EAM (force field) gives ZrAu3 [Pmmn] (remark: doubtful: it relaxed to a cell whose proportions differ from the given one's by over 8%) a mean atomic volume of 19 Å³/atom.
PBEsol predicts that a film, in (101) orientation, of CaY4Pt5 (thickness ≈ 10 Å, indexed as {510} in the underlying cubic cell, Ni substituted for the outermost Pt) has a theoretical VBM–CBM gap of 0.0 eV.
r2SCAN gives the (110) surface of Zr4Zn3Al [P4/mmm] (10.8 Å film) a work function φ of 3.9 eV.
HSE06 gives a neutral calcium antisite on the selenium site (next to 6 La) in CaLa3Se4 [Pm-3m] (relative to the pure elements, supercell of 32 atoms) (remark: doubtful: it includes the strain energy of another functional's geometry) a formation energy of 7.4 eV.
HSE06 predicts that ScZr2P (010) [Cmcm] (film 10.4 angstroms in thickness) has a theoretical VBM–CBM gap of 0.0 eV.
PBEsol predicts that LaTa2Fe3 (110) [P4/mmm] (film 10.7 angstroms in thickness) has a specific surface energy of 2.0 J/m^2.
PBEsol predicts that a substitutional selenium impurity at the bromine site in a sheet of scandium bromide (ScBr3) (doped with 4.17% selenium) has an electron affinity χ of 6.2 eV.
r2SCAN+SOC predicts that a substitutional lead impurity at the aluminum site (site 7 of 7) in Ti5Al11 [P4mm] (1 in every 22 substituted) has a density of states N(E) averaged over approximately EF ± 0.4 eV of 0.436 states/eV per atom.